DFT results

The (101̄0) facet of La₂YMg₆ intermetallic (P6/mmm) (LaMg₂ termination above YMg₂) was studied in r2SCAN, where its surface energy equals 0.84 J/m2.

The (104̄) facet of BiN₂F₃ (P2₁/m) (3 F (out of BiN₂F₃) termination above BiN₂ (out of BiN₂F₃) and BiN₂F₃) was studied in r²SCAN+rVV10, where its surface energy equals 0.23 J/m2.

The (001) surface of Pd5InAs (P4/mmm) (ending in half a plane of As over 2 Pd) was studied in r2SCAN, where its surface energy equals 1.50 J/m2.

The (100) facet of Pd₈Ge (palladium germanide) (I4/mmm) (half a layer of Pd₂Ge termination above 3 Pd) was studied in r2SCAN, where its surface energy equals 1.59 J/m2.

Within r²SCAN+rVV10, the (111) surface of Cs2TaCl6 (Fm-3m) (ending in Cs over 3 Cl) is found to have a surface energy of 0.20 J/m2.

Within r2SCAN, the (101̄0) facet of CaCu5-type NdPt₅ (half a layer of NdPt termination above Pt) is found to have a surface energy of 1.85 J/m2.

The (1̄11) facet of CuP₁₅ (copper phosphide) (P1̄) (P termination above P, CuP, P, P and 6 P) was studied in r²SCAN+rVV10, where its surface energy equals 0.23 J/m2.

The (010) facet of Ag(AsF₆)F (Pnma) (2 F termination above AgAsF₃) was studied in r2SCAN, where its surface energy equals 0.11 J/m2.

Within r2SCAN, the (110) facet of FeIr₄ intermetallic (I4/m) (half a layer of Fe termination above Ir) is found to have a surface energy of 3.00 J/m2.

Within r²SCAN+U, the (010) facet of Sc₂V₃O₈ (scandium vanadium oxide) (P1̄) (O termination above O and ScV) is found to have a surface energy of 1.25 J/m2.

Within r2SCAN, the (100) surface of Ta11Ru (Immm) (ending in Ta11Ru over Ta11Ru) is found to have a surface energy of 2.65 J/m2.

The (001) facet of LaFe₂AsN (Cmcm) (half a layer of LaAs termination above Fe) was studied in r2SCAN, where its surface energy equals 1.69 J/m2.